Q: What does r2SCAN + spin-orbit coupling give for Rb2Au2P2S6 (C2/m, No. 12)?
A: The valence spin splitting is 0.00 meV, the valence spin splitting coefficient α is 0.00 eV Å, the conduction spin splitting is 0.00 meV and the conduction spin splitting coefficient α is 0.00 eV Å.

Task: estimate the r2SCAN + spin-orbit coupling result for NaTlF4 (P4/mmm, No. 123).
Answer: valence spin splitting 0.00 meV, valence spin splitting coefficient α 0.00 eV Å, conduction spin splitting 0.00 meV and conduction spin splitting coefficient α 0.00 eV Å

Task: estimate the r2SCAN + spin-orbit coupling result for C7H14O2Cl2 (P1, No. 1).
Answer: valence spin splitting 5 meV and conduction spin splitting 0.00 meV

Task: estimate the r2SCAN + spin-orbit coupling result for Ag2CuRhF6 (P21/c, No. 14).
Answer: valence spin splitting 0.00 meV, valence spin splitting coefficient α 0.00 eV Å, conduction spin splitting 0.00 meV and conduction spin splitting coefficient α 0.00 eV Å

Q: What does r2SCAN + spin-orbit coupling give for Na2CaHfS4 (P2/m, No. 10)?
A: The valence spin splitting is 0.00 meV, the valence spin splitting coefficient α is 0.00 eV Å, the conduction spin splitting is 0.00 meV and the conduction spin splitting coefficient α is 0.00 eV Å.

Q: What does r2SCAN + spin-orbit coupling give for SrSbO2Br (Cmcm, No. 63)?
A: The valence spin splitting is 0.00 meV, the valence spin splitting coefficient α is 0.00 eV Å, the conduction spin splitting is 0.00 meV and the conduction spin splitting coefficient α is 0.00 eV Å.

Task: estimate the r2SCAN + spin-orbit coupling result for UMoO6 (P21/c, No. 14).
Answer: valence spin splitting 0.00 meV, valence spin splitting coefficient α 0.00 eV Å, conduction spin splitting 0.00 meV and conduction spin splitting coefficient α 0.00 eV Å

Q: What does r2SCAN + spin-orbit coupling give for Ba2Ga6O11 (Pnnm)?
A: The valence spin splitting is 0.00 meV, the valence spin splitting coefficient α is 0.00 eV Å, the conduction spin splitting is 0.00 meV and the conduction spin splitting coefficient α is 0.00 eV Å.

Q: What does r2SCAN + spin-orbit coupling give for C5H3N3O5 (Pna21, No. 33)?
A: The valence spin splitting is 0.00 meV and the conduction spin splitting is 0.00 meV.

Task: estimate the r2SCAN + spin-orbit coupling result for Na2UO4 (Pbca, No. 61).
Answer: valence spin splitting 0.00 meV, valence spin splitting coefficient α 0.00 eV Å, conduction spin splitting 0.00 meV and conduction spin splitting coefficient α 0.00 eV Å

Task: estimate the r2SCAN + spin-orbit coupling result for Ra3In4O9 (R-3m, No. 166).
Answer: valence spin splitting 0.00 meV, valence spin splitting coefficient α 0.00 eV Å, conduction spin splitting 0.00 meV and conduction spin splitting coefficient α 0.00 eV Å

Q: What does r2SCAN + spin-orbit coupling give for Na2Zn3(SeO3)4·2H2O (C2/c, No. 15)?
A: The valence spin splitting is 0.00 meV, the valence spin splitting coefficient α is 0.00 eV Å, the conduction spin splitting is 0.00 meV and the conduction spin splitting coefficient α is 0.00 eV Å.

Task: estimate the r2SCAN + spin-orbit coupling result for MgV2Co3Sb3 (Cc, No. 9).
Answer: valence spin splitting 5 meV and conduction spin splitting 0.00 meV

Q: What does r2SCAN + spin-orbit coupling give for Cs2Al2O3F2 (C2/m, No. 12)?
A: The valence spin splitting is 0.00 meV, the valence spin splitting coefficient α is 0.00 eV Å, the conduction spin splitting is 0.00 meV and the conduction spin splitting coefficient α is 0.00 eV Å.

Q: What does r2SCAN + spin-orbit coupling give for C26H18N6O12 (P-1, No. 2)?
A: The valence spin splitting is 0.00 meV, the valence spin splitting coefficient α is 0.00 eV Å, the conduction spin splitting is 0.00 meV and the conduction spin splitting coefficient α is 0.00 eV Å.

Task: estimate the r2SCAN + spin-orbit coupling result for C10H10N4O3 (C2, No. 5).
Answer: valence spin splitting 0.00 meV and conduction spin splitting 0.00 meV

Task: estimate the r2SCAN + spin-orbit coupling result for Sr2SnS3F2 (Pnma).
Answer: valence spin splitting 0.00 meV, valence spin splitting coefficient α 0.00 eV Å, conduction spin splitting 0.00 meV and conduction spin splitting coefficient α 0.00 eV Å

Task: estimate the r2SCAN + spin-orbit coupling result for Cs2RbLuCl6 (Fm-3m).
Answer: valence spin splitting 0.00 meV, valence spin splitting coefficient α 0.00 eV Å, conduction spin splitting 0.00 meV and conduction spin splitting coefficient α 0.00 eV Å

Q: What does r2SCAN + spin-orbit coupling give for UV2O8 (Pnma, No. 62)?
A: The valence spin splitting is 0.00 meV, the valence spin splitting coefficient α is 0.00 eV Å, the conduction spin splitting is 0.00 meV and the conduction spin splitting coefficient α is 0.00 eV Å.

Task: estimate the r2SCAN + spin-orbit coupling result for C10H18N4O3 (Cmcm).
Answer: valence spin splitting 0.00 meV, valence spin splitting coefficient α 0.00 eV Å, conduction spin splitting 0.00 meV and conduction spin splitting coefficient α 0.00 eV Å

Q: What does r2SCAN + spin-orbit coupling give for KNaCuP (P21/m, No. 11)?
A: The valence spin splitting is 0.00 meV, the valence spin splitting coefficient α is 0.00 eV Å, the conduction spin splitting is 0.00 meV and the conduction spin splitting coefficient α is 0.00 eV Å.

Q: What does r2SCAN + spin-orbit coupling give for K2Pb2US6 (C2/m)?
A: The valence spin splitting is 0.00 meV, the valence spin splitting coefficient α is 0.00 eV Å, the conduction spin splitting is 0.00 meV and the conduction spin splitting coefficient α is 0.00 eV Å.

Q: What does r2SCAN + spin-orbit coupling give for SnGe2F6 (C2/c, No. 15)?
A: The valence spin splitting is 0.00 meV, the valence spin splitting coefficient α is 0.00 eV Å, the conduction spin splitting is 0.00 meV and the conduction spin splitting coefficient α is 0.00 eV Å.

Q: What does r2SCAN + spin-orbit coupling give for alpha-Zr2O(PO4)2 (C2/m)?
A: The valence spin splitting is 0.00 meV, the valence spin splitting coefficient α is 0.00 eV Å, the conduction spin splitting is 0.00 meV and the conduction spin splitting coefficient α is 0.00 eV Å.

Task: estimate the r2SCAN + spin-orbit coupling result for Sr2CaPbBr8 (P2/m, No. 10).
Answer: valence spin splitting 0.00 meV, valence spin splitting coefficient α 0.00 eV Å, conduction spin splitting 0.00 meV and conduction spin splitting coefficient α 0.00 eV Å

Task: estimate the r2SCAN + spin-orbit coupling result for Na2PbV2O7 (R32, No. 155).
Answer: valence spin splitting 0.00 meV, conduction spin splitting 80 meV and conduction spin splitting coefficient α 0.36 eV Å

Q: What does r2SCAN + spin-orbit coupling give for InO(OH) (P213, No. 198)?
A: The valence spin splitting is 5 meV and the conduction spin splitting is 0.00 meV.

Q: What does r2SCAN + spin-orbit coupling give for KAg2Hg2F7 (Imm2, No. 44)?
A: The valence spin splitting is 190 meV and the conduction spin splitting is 0.00 meV.

Q: What does r2SCAN + spin-orbit coupling give for NaYCdF6 (P3)?
A: The valence spin splitting is 11 meV and the conduction spin splitting is 0.00 meV.

Q: What does r2SCAN + spin-orbit coupling give for K2NaAgCl4 (Imma)?
A: The valence spin splitting is 0.00 meV, the valence spin splitting coefficient α is 0.00 eV Å, the conduction spin splitting is 0.00 meV and the conduction spin splitting coefficient α is 0.00 eV Å.

Task: estimate the r2SCAN + spin-orbit coupling result for SrSbS3 (C2/m, No. 12).
Answer: valence spin splitting 0.00 meV, valence spin splitting coefficient α 0.00 eV Å, conduction spin splitting 0.00 meV and conduction spin splitting coefficient α 0.00 eV Å

Task: estimate the r2SCAN + spin-orbit coupling result for BaTeF6 (C2/m, No. 12).
Answer: valence spin splitting 0.00 meV, valence spin splitting coefficient α 0.00 eV Å, conduction split off energy 0.78 eV, conduction spin splitting 0.00 meV and conduction spin splitting coefficient α 0.00 eV Å